When one CH4 molecule in SiO2 in the amorphous state (at the migration bottleneck of one glass model, inside a ring with 9 Si and 9 O members, centred 2.05 Å from the nearest atom before gas insertion, tightest contact 1.96 Å from guest H to host O) is calculated with r2SCAN on r2SCAN+rVV10 geometries (remark: not checked against measurements; a learned potential made the glass), the barrier to permeation (highest point of the easiest path through the glass, relative to the free gas) is 1.80 eV and the barrier to diffusion (highest point of the easiest path through the glass, relative to the lowest site) is 1.94 eV.